Simulation summary

Li2AtBr (P3m1) by r2SCAN+rVV10 → heat of formation -1.4 eV atom⁻¹
K2Cu2MnCl6 (C2/m) by r2SCAN+U+rVV10 → heat of formation -1.4 eV atom⁻¹
Tl2(SH)Cl (P2_1/m) by r2SCAN+rVV10 → heat of formation -0.6 eV atom⁻¹
ordered Rb1.5K0.5FeO4 (P-3m1) by r2SCAN+U → heat of formation -1.4 eV atom⁻¹
Au6In5 (Cmmm) by DFT (r2SCAN) → heat of formation -0.2 eV atom⁻¹
K3Na2HgF9 (P-3m1) by DFT (r2SCAN) → heat of formation -2.3 eV atom⁻¹
Ca2LaPt (Cmcm) by DFT (r2SCAN) → heat of formation -0.6 eV atom⁻¹
Na2Ba2B10O17(OH)2 (C2) by DFT (r2SCAN) → heat of formation -2.6 eV atom⁻¹
Na3La2NpTe6 (C2/m) by r2SCAN+rVV10 → heat of formation -1.5 eV atom⁻¹
V3Ru5 (Cmmm) by DFT (r2SCAN) → heat of formation -0.2 eV atom⁻¹
La2Pd (Pnma) by DFT (r2SCAN) → heat of formation -0.6 eV atom⁻¹
CaHf2P3 (P-3m1) by DFT (r2SCAN) → heat of formation -1.4 eV atom⁻¹
Y2Cu2Zn (Immm) by DFT (r2SCAN) → heat of formation -0.3 eV atom⁻¹
C15H18O3S2 (Cc) by r2SCAN+rVV10 → heat of formation -0.1 eV atom⁻¹
PbRu(PO4)2 (C2/m) by DFT (r2SCAN) → heat of formation -1.9 eV atom⁻¹
La5O4(TeO3)2Br3 (C2/m) by DFT (r2SCAN) → heat of formation -2.8 eV atom⁻¹